Computed values

the first transition state in the aqueous cleavage of the Hf-O bond of Hf(OH)3-OZr(OH)3 (a cluster model of doped or mixed HfO2) by H3PO4, 3 further explicit waters, etchant at 1 mol/L, a path on which the metal first binds the new group; at this point: Hf-O forms
functional: ωB97M-V/SMD//B3LYP-D4
Wiberg index of the scissile Hf–O bond to the leaving group: 0.53

amorphous Si3N4 with 4.3 NH2 and 4.3 NH per nm², F atom (in a molecule with no bond to the surface; bonded to C; one of 6 alike) of intact adsorbed hexafluoroacetylacetone (enol), coverage 0.86 per nm²
functional: r2SCAN on r2SCAN+rVV10 geometries
remark: one small patch, and a learned potential made the glass; the surface is metastable, as it has a lower form; at best metastable, as a reacted form is lower; less sure, as electrons probably drifted into a level that the hole pulls down
Bader atomic charge q(F) in the core-hole final state, hole charge counted: 0.07 e
Bader electron gain ΔN of the adsorbate in response to core ionization (overestimates the transferred charge): 0.17

hexagonal Re in P63/mmc, No. 194, unsupported (0001) film with a thickness of 1.34 nm, made, 6-monolayer film, J ∥ [11-20], 300 K
functional: RPBE on rescaled r2SCAN geometries
remark: not checked against measurements
ballistic conductance per unit width G/W: 20.1 G₀/nm
conductance per unit cross-section in the ballistic limit: 1.15 ×10¹⁵ S/m²
(G_bal/A)/(G_bal/A)_bulk: 1.05
ratio of electrical conductivity to that of the bulk for a common constant relaxation time: 1.13

the reaction HCOOH* → HCOO* + H* on Ir(211) precovered with 1.8 CH2CHCH2 per nm², 1.09 nm² cell
functional: r2SCAN+rVV10//rev-vdW-DF2
remark: the same calculation in rev-vdW-DF2 missed its lab check on clean surfaces' barriers; the barrier may be too low, as DFT didn't follow the whole path; any barrier to entering the layer is left out
TS energy vs. gas-phase reactant: -1.00 eV

a single Co adatom on Ta(110) with Mn in a quarter of its top layer
functional: DFT-PBEsol
remark: not checked against measurements; the adatom is partly embedded, or the surface buckles under it; functionals disagree on its spin; the clean slab's structure differs between functionals; the added element's arrangement is assumed
hopping barrier along the easiest diffusion direction: 1.095 eV
activation energy for adatom exchange with a surface atom: 0.277 eV

single rhenium atom on the (111) face of rhodium
functional: transition-state theory on r2SCAN+rVV10 with PBEsol's prefactor
remark: this method missed its lab check on barriers; the slab's magnetism may be an artefact
surface-diffusion hop rate per path, lowest-barrier direction, 25 °C: 39000 s⁻¹
surface-diffusion hop rate per path, lowest-barrier direction, 100 °C: 1.5e+06 s⁻¹
surface-diffusion hop rate per path, lowest-barrier direction, 250 °C: 9.7e+07 s⁻¹
surface-diffusion hop rate per path, lowest-barrier direction, 400 °C: 9.8e+08 s⁻¹

hydroxylated monoclinic HfO2(-111), with 2.3 terminal OH and 2.3 bridging OH per nm², band of the bend of OH bonded to Hf (one mode per cell) at the reacting site before the step OH* + MeSO3H → O3SMe* + H2O, 1.3 nm² cell
functional: DFT-PBEsol
remark: such values missed their lab check in r2SCAN+rVV10
vibrational frequency in the harmonic approximation: 685 cm⁻¹

Sr/Nb co-substituted Pca2₁ ZrO2 (Sr on 3.12% of cation sites, Nb on 6.25% of cation sites), unstressed, one Zr29Nb2SrO64 SQS, uniform polarization inversion, SA-type oxygen displacement across the cation planes, Pbcm structure on the path
functional: DFT (r2SCAN)
remark: not checked against measurements
polarization reversal barrier: 132.9 meV per formula unit
end-point energy difference of the switching path (final minus initial) at fixed dopant arrangement: -1.0 meV per formula unit
ferroelectric polarization P_s along c, half of the total reversal 2P_s: 67.9 μC/cm2

amorphous phase of ZrSiO4, one N2 molecule, at the limiting aperture of a single model cell, centered 1.91 Å from the closest atom of the undeformed glass, with a nearest contact of 2.21 Å from diffusant N to network O
functional: r2SCAN+rVV10
remark: not checked against measurements; a learned potential made the glass; bonds of the glass change; what the saddle joins is unconfirmed; the barrier is only a lower bound for its path
permeation barrier (highest point on the lowest-barrier path through the glass, relative to the free gas): 2.15 eV
diffusion barrier (highest point on the lowest-barrier path through the glass, relative to the lowest-energy site): 1.97 eV
ZPVE contribution to the permeation energy barrier: 0.08 eV

N2O adsorbed at the bare (110) facet of GaAs, adsorbed without dissociation, 0.74/nm²
functional: rev-vdW-DF2//r2SCAN+rVV10
remark: the same calculation in r2SCAN+rVV10 missed its lab check; at best metastable, as a reacted form is lower in r2SCAN+rVV10
adsorption energy E_ads (negative = exothermic): -0.22 eV

the gas-phase oxidative addition RhH(CO)3 + CH3OH → RhH2(CH3O)(CO)3
functional: CCSD(T)//ωB97X-D3(BJ)
remark: the same calculation in ωB97M-V missed its lab check on transition metals' reaction enthalpies
ΔH of reaction at 298 K: 67.9 kJ/mol

TiN in Fm-3m, ordered alloy with Cr on 1 of 8 Ti sites, neutral Ti7CrN8 cell of symmetry Fm-3m, in tension along [100], other stresses relaxed
functional: RPBE
true tensile stress at 1% strain: 4.49 GPa
true tensile stress at 2.5% strain: 10.3 GPa
true tensile stress at 5% strain: 17.4 GPa
true tensile stress at 7.5% strain: 20.4 GPa
true tensile stress at 10% strain: 21.4 GPa
true tensile stress at 12.5% strain: 22.3 GPa

gaseous RuF(CO), name: carbonylfluororuthenium
functional: binary-encounter-Bethe (BEB) theory on G0W0 levels//ωB97X-D3(BJ)
remark: not checked against measurements
peak electron-impact TICS: 10.1 Å²
electron energy at the ionization cross section maximum: 90 eV

gaseous Si(SiMe3)Cl2, name: dichloro(trimethylsilyl)silicon
functional: G0W0@ωB97X-D3(BJ)//ωB97X-D3(BJ)
remark: not checked against measurements
negative of the energy of occupied level 1 relative to vacuum, counted from the highest, degenerate levels grouped: 8.0 eV
negative of the energy of occupied level 2 relative to vacuum, counted from the highest, degenerate levels grouped: 10.2 eV
negative of the energy of occupied level 3 relative to vacuum, counted from the highest, degenerate levels grouped: 10.7 eV
negative of the energy of occupied level 4 relative to vacuum, counted from the highest, degenerate levels grouped: 11.4 eV
negative of the energy of occupied level 5 relative to vacuum, counted from the highest, degenerate levels grouped: 11.5 eV
negative of the energy of occupied level 6 relative to vacuum, counted from the highest, degenerate levels grouped: 11.7 eV

Hf0.5Zr0.5O2, polar orthorhombic Pca21 structure, O sublattice 1.56% vacant with no charge compensation, film constrained in plane to the (111) net of the polar phase, biaxially strained by +2%, own lowest-energy orientation, alloy modeled by one Hf16Zr16O63 SQS
functional: r2SCAN+rVV10
volume/cation: 34.23 Å3
average in-plane stress (positive = tensile, negative = compressive): 6.9 GPa

zinc blende SiC, antisite Si on the C sublattice, net magnetization 1 μB (q = +1), 0 μB (q = 0)
functional: DD-r2SCAN
remark: such values missed their lab check
emission linewidth at 0 K for electron capture by the +1 charge state: 0.43 eV

HCl* dissociation to Cl* + H* on Si-precovered (5.9 nm⁻²) Si-terminated TaSi2(10-12), supercell area of 1.53 nm²
functional: r2SCAN+rVV10//rev-vdW-DF2
remark: not checked against measurements; the search may have missed a lower arrangement of the layer
reaction energy for separately adsorbed reactants and products: -1.40 eV

cubic SrTiO3 in Pm-3m, No. 221, Sr-site Mn
functional: r2SCAN with HSE06 band edges
remark: a further charge may be stable; this method missed its lab check
maximum stable charge state, q_max: 2 e
lowest stable defect charge state: 0.00 e

zirconium-doped wurtzite AlN (6.25% of the cation sites) with 2.08% compensating cation vacancies, (0001) thin film, in-plane biaxial strain 0%, one Al44Zr3N48 quasirandom supercell, homogeneous ferroelectric switching along the path through the planar h-BN-like configuration
functional: HSE06 on r2SCAN+rVV10 geometries
theoretical bandgap (at the transition state): 3.61 eV

clean anatase TiO2 (001) slab, etch step *TiCl3 + HCl(g) → *TiCl3-Cl + H (on 1 Cl) (HCl splitting its H-Cl bond; once the site has reacted with 3 HCl), 1.28 nm² supercell
functional: r2SCAN+rVV10
remark: not checked against measurements; the surface is metastable, as it has a lower form
energy of adsorption before the reaction step (negative if bound): -0.47 eV

amorphous Ga-Zn mixed oxide with a molar Ga-to-Zn ratio of 1:5, O atom (bonded to 2 Ga and 2 Zn; 3.87 Å from the defect) at interstitial H (charge -1; as H on metal; nearest metals Zn at 1.6 Å, Zn at 1.8 Å, Zn at 3.1 Å, Zn at 3.2 Å and Ga at 3.3 Å)
functional: LAK on r2SCAN geometries
remark: such values missed their lab check; a learned potential made the glass; usually not the lowest form at this charge; the sign means little, as η is near 1
NQCC C_Q for ¹⁷O: -3.65 MHz

Ru(CO) adsorbed on Ru/Si-terminated CsCl-type RuSi(110) precovered with 8.2 SiCl per nm², 0.97 nm² cell
functional: rev-vdW-DF2
remark: the layer rearranges into a higher form than its reference, and a lower one may exist; the layer has a lower arrangement that the search missed; the search may have missed a lower arrangement of the layer; the layer is metastable
nearest surface Si distance from adsorbate Ru: 2.54 Å
nearest-neighbour distance from adsorbate Ru to surface Ru: 2.92 Å
internal Ru-C bond length of the adsorbate: 1.91 Å
internal C-O bond length of the adsorbate: 1.15 Å

the reaction HI* → H* + I* on Ru(0001) precovered with 1.3 dmbd per nm², 1.59 nm² cell, dmbd: 2,3-dimethylbutadiene
functional: rev-vdW-DF2
remark: this method missed its lab check on clean surfaces' barriers; any barrier to entering the layer is left out
TS energy vs. gas-phase reactant: -0.57 eV

HCOOH* dissociation to HCOO* and H* on the Mo(321) surface at a Cp precoverage of 2.4 nm⁻², supercell area of 1.67 nm²
functional: r2SCAN+rVV10//rev-vdW-DF2
remark: not checked against measurements; the layer has a lower arrangement that the search missed
reaction energy for separately adsorbed reactants and products: -1.43 eV

reaction Ni(CO)4* → Ni(CO)3* + CO* on Ni-terminated δ-Ni2Si(100) (axes b < a < c) precovered with 5.7 CH3 per nm², supercell area of 1.05 nm²
functional: optB88-vdW//rev-vdW-DF2
remark: the same calculation in rev-vdW-DF2 missed its lab check on clean surfaces' barriers; the layer rearranges into a higher form than its reference, and a lower one may exist; it may split as it lands; the saddle is mainly another motion than the bond's breaking
E_a from the adsorbed reactant: 0.34 eV

a shorted capacitor of wurtzite Al0.67Sc0.33N (0001) between Mo(110) electrodes, 8 cation planes thick, ordered alloy with zigzag chains of the rarer cation, bcc Mo strained to fit the film, abrupt single-domain model, with Hf in place of all the outermost cations at its top interface, polarized toward the top interface
functional: r2SCAN+rVV10
remark: the same calculation in HSE06 missed its lab check
n-type Schottky barrier with polarisation pointing away from the interface: 0.88 eV
E_C − E_F at the interface that the polarisation points towards: 1.04 eV
p-type SBH (polarization away from the interface): 2.35 eV
hole Schottky barrier height with polarization pointing toward the interface: 2.19 eV

cubic BN in F-43m, No. 216, H at an interstitial site neighboring B-site Si, charge +1, spin 1/2, about C3v symmetry, nucleus: H with 3 B at 1.60 Å, 1 Si at 1.63 Å and 3 N at 1.79 Å, part of the defect and with the most spin
functional: DD-PBE0 on HSE06 geometries
remark: this charge is never the stable one
isotropic hyperfine constant a of the ¹H nucleus: 1223 MHz
¹H anisotropic hyperfine constant b (A∥ = a + 2b): 11.2 MHz
net unpaired spin inside the atomic Voronoi polyhedron: 0.471 electrons

α-Al2O3 in R-3c, C on O's site next to Y on Al's site, charge +3, spin 1/2, about C1 symmetry, nucleus: O with 1 C at 1.40 Å and 3 Al at 1.94 to 2.11 Å, 1.4 Å from the atom with the most spin
functional: hybrid DFT (HSE06)
isotropic ¹⁷O hyperfine constant A_iso: -11.3 MHz
electron–nuclear dipolar coupling constant T for ¹⁷O (A∥ = A_iso + 2T): -15.9 MHz
¹⁷O quadrupolar coupling constant C_Q: -7.50 MHz
asymmetry parameter η: 0.40
net unpaired spin inside the atomic Voronoi polyhedron: 0.085 electrons
N_s↑ − N_s↓ in the atom's PAW sphere: 0.002 electrons

interstitial Fe in a-SiCN:H with 39 at.% H, charge state q = 0, arithmetic mean over cells
functional: DFT (r2SCAN)
remark: the glass is a bond-switching model
Bader charge of Fe in the initial state of the migration: 1.08 e
total magnetic moment in the initial state of migration: 4 μ_B
nearest-neighbour distance of Fe in the initial state of migration: 1.73 Å
strain energy of the amorphous host at the initial state of the hop: 4.51 eV

amorphous In2O3 capped with amorphous HfO2, In atom (bonded to 5 O at 2.11 to 2.34 Å; 2.8 Å from the defect's centre; 3.4 Å into the amorphous In2O3 from the interface) at an O vacancy with 2 N in place of 2 O beside it (charge +5; spin moment 1 μB; 0.7 Å into the amorphous In2O3 from the interface) in a stack
functional: HSE06 ΔSCF
remark: atoms' shifts narrowly missed their lab check; one small model of the interface; the mean of any spin-split line; includes a wider rearrangement of the stack; an unsure alignment; atoms move off their sites; the defect has rebonded away from its first site
indium 3d binding energy minus its average over the interior of the amorphous In2O3 lacking the defect: 0.83 eV

monoclinic ZrO2, Zr-site Si neighboring Zr-site Si, charge 0, atom: Si with 4 O at 1.65 to 1.67 Å, part of the defect
functional: r2SCAN ΔSCF
remark: such values missed their lab check; the frozen core may make Si's shifts 10 to 20% too large
Si 2p core-level shift with respect to Si_Zr in the 0 charge state: -0.55 eV
Si 2p initial-state CLS vs. Si_Zr (q = 0): -0.64 eV
core-hole screening contribution to the Si 2p binding-energy shift with respect to substitutional Si_Zr with charge 0: 0.09 eV

dissociation of adsorbed CH3N(CH2)CH2CH2N(CH3)CH3 into adsorbed CH3N(CH3)CH2CH2NCH3 and CH2 on the Al-terminated NiAl(100) surface
functional: optB88-vdW//rev-vdW-DF2
remark: the same calculation in rev-vdW-DF2 missed its lab check; the program warned about an electronic state
E_a from the adsorbed reactant: 0.91 eV